First-principles data

C on Si's site near the interface of pseudomorphic Si0.75Ge0.25 on Si(001), z = 3.4 Å into Si, with z = 0 at interface 1; HSE06 hybrid DFT (remark: one site in one model; shallow levels aren't counted); charge state with the lowest formation energy at every Fermi level in the Si₀.₇₅Ge₀.₂₅ gap: 0.00 e
Si dangling bond (backed by two O and one Si) with added S near the interface of SiO2 on Si0.75Ge0.25(110) strained to Si, 1.4 Å deep in a-SiO₂, measured from interface 1; TASK (remark: one site in one model; shallow levels aren't counted; a lower structure may be missing; the passivant also bonds to other atoms); charge state with the lowest formation energy at every Fermi level in the Si₀.₇₅Ge₀.₂₅ gap: -1 e